[r2SCAN] monoclinic CaSc5Mn3 [P2/m]: magnetization M = 0.16 μB/atom
[r2SCAN] CoIrBe2 [Fm-3m]: compression modulus = 203 GPa
[r²SCAN+rVV10] orthorhombic RuOI2 [Immm]: formation enthalpy = -0.48 eV per atom
[r2SCAN] tetragonal sodium antimonate (NaSbO3) [I41]: r2SCAN electronic dielectric constant = 2.74